Computed values

HSEsol gives a (110)-oriented surface of β-SrHN (10.4 Å film) a calculated band gap of 2.32 eV.

PBEsol+DMFT predicts that the point defect Sc_{Zr} (18-fold site) in Zr2Co12P7 (space group P-6) (1 in 4) has a largest lasting moment of a d shell in the paramagnet of 0.434 μB and a largest instantaneous moment of a d shell of 1.448 μB.

HSE06 gives Se2Te (space group C2) a median energy of the optical transitions of 2.309 eV.

PET-MAD-S 1.6 (machine-learned potential) gives Pt3Te2 (space group R32) a lowest optical phonon at the zone centre (negative if imaginary) of 99.80 cm⁻¹.

r2SCAN gives Ti3Rh (space group Cmcm) a density of states within about 0.2 eV of the Fermi level of 0.840 states/eV per atom.

r2SCAN predicts that FePd2Cu (space group P4/mmm) has a density of states within about 0.4 eV of the Fermi level of 0.578 states/eV per atom, a spin polarisation near the Fermi level of -56.26 % and a largest spin moment on one atom of 3.366 μB.

PBEsol gives the (101) surface of W3RuIr2 (space group P4/mmm) (10.7 Å film) a density of states within about 0.2 eV of the Fermi level of 0.864 states/eV per atom.

PBEsol+DMFT predicts that Fe2Pd5Pt (space group I4/mmm) has a calculated band gap of 0.00 eV.

HISS+SOC gives a (11-20)-oriented surface of RbZnP (space group P-6m2) (8.1 Å film) an electron affinity of 1.73 eV.

HSE06 predicts that CaZnSbH (space group R3m) has a calculated smallest direct gap of 1.800 eV.

vdW-DF-cx gives Ru2Rh3Pt2 (space group C2/m) a formation energy of 0.00 eV/atom.

HSE06 gives Hg substituting for Cu in AgCu2Cl4 (space group P-42m) (1 in 8) (remark: doubtful: it includes the strain energy of another functional's geometry) a substitution energy of -0.52 eV.

r2SCAN predicts that a (110)-oriented surface of ZrAuGa (space group Pnma) (5.2 Å film) has a mean distance to the nearest neighbour of 2.613 Å, a distance between the film's outermost nuclei of 4.011 Å and a shortest distance between two atoms of 2.502 Å.

MS1 gives W substituting for In in rock-salt InSe (space group Fm-3m) (1 in 16) (remark: doubtful: it includes the strain energy of another functional's geometry) a substitution energy of 1.74 eV.

PET-MAD-S 1.6+D3(BJ) (machine-learned potential) gives In2Ga2S3Se3 (space group R3) a shear modulus (Hill average) of 14.46 GPa, a Young's modulus (Hill average) of 40.72 GPa, an elastic constant C11 of 115.2 GPa, an elastic constant C12 of 76.66 GPa, an elastic constant C13 of 43.90 GPa and an elastic constant C33 of 112.5 GPa.

r2SCAN gives Hf5Pd3 (space group P4/mmm) a density of states within about 0.4 eV of the Fermi level of 0.728 states/eV per atom.